Calculated properties

Within HSE06 hybrid DFT, KInSe (space group Cmcm) (on the lattice of KAuSe) is found to have a density of states within about 0.2 eV of the Fermi level of 0.082 states/eV per atom.